Calculated properties

| formula | symmetry | case | theory | remark | result | experimental value |
|---|---|---|---|---|---|---|
| Al4Nb3C6 | R-3m | neutral C vacancy (next to 3 Al and 3 Nb), 52-atom cell | DFT (LDA) | - | electronic DOS in a window of about ±0.4 eV centered on the Fermi energy 0.271 states/eV per atom | - |
| AgCu4F8 | No. 12 | - | DFT-HSE06 | doubtful: the average over energy may be far from the value at the Fermi level itself, and can even change the other way | electronic DOS in a window of about ±0.4 eV centered on the Fermi energy 0.267 states/eV per atom; spin polarization P close to the Fermi level -100 % | - |
| La2IrPt3Ga4 | P-4m2 | neutral H interstitial, 30-atom cell | DFT-r2SCAN | - | electronic DOS in a window of about ±0.4 eV centered on the Fermi energy 0.513 states/eV per atom | - |
| W6AgRh17 | No. 5 | - | DFT-PBEsol | - | electronic DOS in a window of about ±0.4 eV centered on the Fermi energy 0.699 states/eV per atom | - |
| La2MnRh4Ge3 | No. 115 | - | DFT-PBEsol | not the ground state | electronic DOS in a window of about ±0.4 eV centered on the Fermi energy 0.644 states/eV per atom; spin polarization P close to the Fermi level -7.76 %; maximum local spin moment 3.432 μB | - |
| GdFeO3-type bismuth manganite | - | - | BEEF-vdW | - | electronic DOS in a window of about ±0.4 eV centered on the Fermi energy 0.154 states/eV per atom; spin polarization P close to the Fermi level 93.03 %; maximum local spin moment 3.690 μB | BiMnO3 (monoclinic perovskite, C2): ordered moment = 3.2 μB (for Mn, 20 K, neutron powder diffraction) |
| Mo5CuAl2 | No. 115 | - | N12 | - | electronic DOS in a window of about ±0.4 eV centered on the Fermi energy 0.643 states/eV per atom | - |
| NiAs-type scandium monotelluride | No. 194 | B incorporated on the Te sublattice, 5.56% B doping | DFT-PBEsol | - | electronic DOS in a window of about ±0.4 eV centered on the Fermi energy 0.726 states/eV per atom | - |
| Ti2Ir2Co2ZnAl | No. 115 | neutral Zn on the Ti site (site 1 of 2), simulation box of 32 atoms | DFT-PBEsol | - | electronic DOS in a window of about ±0.4 eV centered on the Fermi energy 0.488 states/eV per atom; spin polarization P close to the Fermi level 17.52 %; total spin magnetic moment of the cell 1.822 μB; maximum local spin moment 0.294 μB | - |
| Fe2Pt5Ni3 | No. 123 | Cu incorporated on the Ni sublattice (site 1 of 2), 16.7% Cu doping | DFT-r2SCAN | - | electronic DOS in a window of about ±0.4 eV centered on the Fermi energy 0.860 states/eV per atom; spin polarization P close to the Fermi level -58.61 %; total spin magnetic moment of the cell 20.9 μB; maximum local spin moment 3.311 μB | - |
| La2Y2Hf3 | No. 38 | - | DFT-HSE06 | - | electronic DOS in a window of about ±0.4 eV centered on the Fermi energy 1.148 states/eV per atom; energy relative to the composition-weighted average of Y4Hf3 and La4Hf3 in their I4/mmm forms 25.07 meV per atom | - |
| Ca2AuCuP2 | No. 187 | - | HISS | doubtful: the average over energy may be far from the value at the Fermi level itself, and can even change the other way | electronic DOS in a window of about ±0.4 eV centered on the Fermi energy 0.092 states/eV per atom | - |
| V3C | Pmmn | - | r2SCAN+D3(BJ)-ATM | - | electronic DOS in a window of about ±0.4 eV centered on the Fermi energy 0.585 states/eV per atom | - |
| Ti3IrO | No. 140 | - | SOGGA | - | electronic DOS in a window of about ±0.4 eV centered on the Fermi energy 0.793 states/eV per atom | - |
| HfWTi2O8 | P-4m2 | Nb substituting for W, 1 in 4 | DFT-PBEsol | - | electronic DOS in a window of about ±0.4 eV centered on the Fermi energy 0.308 states/eV per atom | - |
| α-tantalum hemicarbide | - | - | DFT-HSE06 | - | electronic DOS in a window of about ±0.4 eV centered on the Fermi energy 0.182 states/eV per atom | - |